First-principles data

[scalar-relativistic MP2] isolated system of one neutral carbon atom and one neutral rhodium atom, zero of energy at infinitely separated atoms, lowest electronic state obtained (remark: not checked against measurements): two-body interaction energy at 1 Å separation = 23.77 eV, two-body interaction energy at 1.1 Å separation = 9.452 eV, two-body interaction energy at 1.2 Å separation = 1.157 eV
[HSE06 on r²SCAN geometries] low-density amorphous InGaZnO4 (4.75 g/cm³), O atom (bonded to 1 In, 1 Ga and 2 Zn; 3.20 Å from the defect) at an O vacancy (charge +2; the missing O was bonded to 3 In and 1 Ga; nearest metals In at 2.4 Å, In at 2.6 Å, Ga at 2.7 Å, In at 3.0 Å and Zn at 3.6 Å) (remark: such values missed their lab check; a learned potential made the glass; the structure isn't a minimum in HSE06; includes a lasting rearrangement of the glass): ¹⁷O NMR quadrupolar coupling parameter C_Q = 2.64 MHz
[DFT-PBEsol] wurtzite Al0.67Sc0.33N with 16.7% B on the cation sublattice, (0001) film, εxx = εyy = +2%, single SQS cell (Al24Sc16B8N48), lowest unconstrained switching pathway found, 48 f.u. switched (remark: not checked against measurements): energy barrier to polarisation reversal, ΔEb = 53.9 meV per formula unit
[DFT-PBEsol] F at the Mo/β-Si3N4 coincidence phase boundary, (110) plane of Mo against (0001) plane of β-Si3N4, one solute atom per 1.05 nm², with Si3N4 strained 3.6% and 1.5% to fit a 15:2 surface-cell match at 19.5° rotation (remark: not checked against measurements; an idealized interface, with no sites tried inside the Si3N4; a lower, rearranged form isn't counted): min E_seg vs. substitutional solute in bulk Mo (E_seg < 0: segregation favored) = -4.32 eV
[r²SCAN + harmonic transition-state theory] oxygen vacancy (V_O) close to the interface of gallium-terminated GaAs(001) with Al2O3, 0.1 Å into the amorphous Al2O3 from interface 1, the upper cation-terminated (001) face of GaAs against Al2O3, total charge 0, reaction: the O vacancy + H2 → 2 H on its cations (remark: one path at one site in one model; only H's modes are counted; no tunnelling; not checked against measurements): factor by which the forward reaction is faster with hydrogen than with deuterium at 125 °C = 2.0, factor by which the forward reaction is faster with hydrogen than with deuterium at 400 °C = 1.8, ratio of reverse rate constants for H and D, kr(H)/kr(D), at 125 °C = 1.1, ratio of reverse rate constants for H and D, kr(H)/kr(D), at 400 °C = 1.2
[rev-vdW-DF2//r²SCAN+rVV10] bare Ru(0001), tricarbonyl(trimethylenemethane)ruthenium adsorbed on a full inhibitor layer of trichloro(propyl)silane (bound by Si(nPr)Cl3 → SiC3H7Cl* + 2 Cl*; 1.3 per nm²), 1.57 nm² cell (remark: not checked against measurements; the inhibitors move aside, over an unknown barrier): adsorption energy for molecular (undissociated) adsorption, negative if favourable = -1.09 eV
[DFT (r2SCAN)] amorphous In-Ga-Zn oxide (In:Ga:Zn = 5:1:3), O atom (bonded to 4 In; 3.75 Å from the defect) at an O vacancy (charge 0; the missing O was bonded to 1 Ga and 2 Zn; nearest metals Ga at 1.6 Å, Zn at 1.7 Å, Zn at 1.8 Å, In at 3.0 Å and Ga at 3.4 Å) (remark: such values missed their lab check; a learned potential made the glass): ¹⁷O NMR quadrupolar coupling parameter C_Q = -1.55 MHz, quadrupole asymmetry parameter η = 0.79
[ωB97X-D3(BJ)] gaseous Pt(MeCp)Me⁻, doublet, rearranged, anion of: methyl(methylcyclopentadienyl)platinum: ZPE = 3.917 eV
[PBEsol ΔSCF on r²SCAN+rVV10 geometries] bare RuAl(110), Mo atom (bonded to 6 C, and to 2 Al of the surface) of intact adsorbed Mo(CO)6, coverage 1.00 per nm² (remark: not checked against measurements; at best metastable, as a reacted form is lower; less sure for a transition metal in a compound): Mo 3d5/2 binding energy plus the adsorbate-free surface's work function minus the 3d5/2 binding energy of Mo bonded to 6 C in gaseous molybdenum hexacarbonyl = -2.27 eV
[HSE06-D3(BJ)//r²SCAN+rVV10] H-terminated Si(110) except at the reaction site, reaction GeH3C4H9(g) → GeH2C4H9* + H* (dissociative adsorption) at two bonded surface atoms (bare Si and bare Si), A = 1.25 nm² per surface cell (remark: r2SCAN+rVV10 missed its lab check on barriers): barrier height referenced to the adsorbed state = 0.58 eV, ΔETS with reactants at infinite separation as reference = -0.23 eV, overall reaction barrier, maximum energy rise from any state to a subsequent state = 0.58 eV
[HSE06 (partly with r²SCAN force constants) + T-matrix and Boltzmann transport] zinc-blende GaP (space group F-43m), interstitial Cu, charge +1, no free-carrier scattering, 1e20 defects/cm³ (remark: the same calculation in r2SCAN missed its lab check on dopants that give free carriers; the defect's scattering is probably a little low; may not be converged in the phonon mesh): phonon thermal conductivity at 200 K = 56.0 W/(m·K), phonon thermal conductivity at 400 K = 30.3 W/(m·K), phonon thermal conductivity at 600 K = 21.6 W/(m·K)
[HISS] Si vacancy near the interface of HfO2/SiO2 on Si0.75Ge0.25(001) strained to Si, 7.3 Å into the Si0.75Ge0.25 from interface 1, the upper (001) face of Si0.75Ge0.25 against SiO2, at a site bonded to 2 Ge + 2 Si (remark: one site in one model; a nearby site is lower; a lower state of another sort isn't counted; not converged with the cell's size; the same calculation in HSE06 missed its lab check): thermodynamic charge-state transition energy (+1/0) from the valence band top of Si0.75Ge0.25 = 0.08 eV
[hybrid DFT (HSE06)] β-gallium sesquioxide, Ga vacancy paired with F on the O site, charge 0, spin 1, on the Ga site with 4 O at a mean 1.84 Å and the O site with 3 Ga at a mean 1.91 Å, about C1 symmetry, nucleus: Ga with 6 O at 1.92 to 2.10 Å, 1.98 Å from the atom with the most spin, mean of 2 alike: ⁶⁹Ga quadrupolar coupling constant CQ = 11.8 MHz, η = 0.27, spin-up minus spin-down electron count in the atom's Voronoi cell = -0.007 electrons, integrated s spin density inside the atomic PAW sphere = -0.005 electrons, spin-up minus spin-down p occupation in the atom's PAW sphere = -0.008 electrons, atomic d spin population ρd (PAW sphere) = 0.001 electrons
[detailed balance with unit sticking on rev-vdW-DF2] C2H4 adsorbed on Rh(211) (remark: this method missed its lab check on binding energies): log₁₀ of the desorption rate coefficient in s⁻¹ at 200 °C = -0.6, log₁₀ of the desorption rate coefficient in s⁻¹ at 300 °C = 2.3, log₁₀ of the desorption rate coefficient in s⁻¹ at 400 °C = 4.4
[PBEsol with a finer k-mesh on r²SCAN+rVV10 geometries] a shorted capacitor of tetragonal (P4mm) BaTiO3 (001) between Ir-ended IrAl(001) electrodes, 16 cation planes thick, ending in TiO2 below and BaO above, CsCl-type IrAl strained to fit the film, abrupt single-domain model, polarized toward the top interface (remark: the same calculation in HSE06 missed its lab check; the electrode is strained by up to 6.2%; a band edge may be pinned at the Fermi level): electron barrier Φe at the interface with negative bound polarization charge = 0.26 eV, electron Schottky barrier height with polarization pointing toward the interface = 0.63 eV, Φp (P pointing away from the interface) = 1.57 eV, depth of the valence-band maximum below the electrode Fermi level (P toward the interface) = 1.21 eV
[harmonic transition-state theory on optB88-vdW//rev-vdW-DF2] Langmuir–Hinshelwood step cyclo[C(CHCH3)CHCHCHCH](a) + O(a) → cyclo[C(CHCH2)CHCHCHCH](a) + OH(a) over Ni(111) (remark: the same calculation in rev-vdW-DF2 missed its lab check on barriers): log10(kf/s⁻¹) at 200 °C, per site at unit coverages = 1.0, log10(kf/s⁻¹) at 300 °C, per site at unit coverages = 3.1, log10(kf/s⁻¹) at 400 °C, per site at unit coverages = 4.6, log10 of the reverse rate coefficient in s⁻¹ per surface site at 300 °C, for unit coverages of the reacting species = 3.7